First-principles data

| formula | space group | theory | remark | result |
|---|---|---|---|---|
| BaMgZn$_2$Ga intermetallic | Imm2 | r2SCAN meta-GGA | - | formation energy from the elements -0.27 eV atom⁻¹ |
| Sr$_6$BiFe(BO$_3$)$_6$ | R-3 | r2SCAN+U shifted to the HSE06 gap | - | zero-frequency electronic refractive index 1.81; electronic dielectric constant 3.29; index of refraction at 589 nm 1.85; long-wavelength Δn 0.032; 589 nm birefringence 0.036; V-number 32 |
| potassium sodium zirconium chloride (KNaZrCl$_6$) | P-31c | r2SCAN+rVV10 | - | mean atomic volume 29.0 Å3/atom |
| C3H8O6P2Zn | P21/c | r2SCAN+rVV10 | - | effective mass of holes in the c direction 0.96 m_0; m*$_h$,b 5.7 m_0; m$_h$* normal to the bc plane 24 m_0 |
| Ca$_2$AuGa$_7$ intermetallic | P-4m2 | r2SCAN meta-GGA | - | avg. Bader vol. (Ca) 14.7 Å^3; avg. Bader vol. (Au) 25.9 Å^3; avg. Bader vol. (Ga) 20.3 Å^3 |
| lanthanum ruthenium rhodium boride (LaRu$_2$RhB$_2$) | Cmmm | r2SCAN meta-GGA | metallic, and in good metals electrons carry most of the heat | electronic thermal conductivity LσT at 300 K (Wiedemann–Franz) 26 W/(m·K); bulk-to-shear modulus ratio 2.01; longitudinal sound velocity 6.18 km s⁻¹; transverse acoustic velocity 3.38 km s⁻¹; mean sound speed 3.77 km s⁻¹; θ$_{Debye}$ 470 K; minimum lattice contribution to the thermal conductivity 1.3 W/(m·K) |
| barium osmium oxide (BaOsO$_5$) | Imm2 | r2SCAN shifted to the HSE06 gap | - | a-axis refractive index at 589 nm 2.34; n (E ∥ b, λ = 589 nm) 2.29; refractive index along the c axis at 589 nm 1.97 |
| yttrium zirconium gallium nitride (Y$_2$ZrGaN) | P4/mmm | r2SCAN meta-GGA | - | mean atomic volume 20.0 Å3/atom |
| Rh3Ir | I4/mmm | r2SCAN meta-GGA | - | volume-specific absorption cross-section σ$_{abs}$/V of a small sphere in H₂O (400–700 nm) 6.3 μm²/μm³; volume-specific absorption cross-section σ$_{abs}$/V of a small sphere in H₂O (700–1350 nm) 1.5 μm²/μm³ |
| Ca$_3$RhZn intermetallic | Pmmn | r2SCAN meta-GGA | - | Re ε$_r$ at 633 nm wavelength -4.8; absorptive part ε$_2$ of the complex permittivity for 633 nm light 11 |
| La$_2$Mg$_4$RuIr intermetallic | Amm2 | r2SCAN meta-GGA | - | reflectivity at 450 nm 53 %; reflectivity at 550 nm 51 %; reflectivity at 633 nm 54 %; reflectivity at 650 nm 54 % |
| Na2ZnMn2O6 | C2/m | r2SCAN+U | - | theoretical E$_g$ 2.07 eV |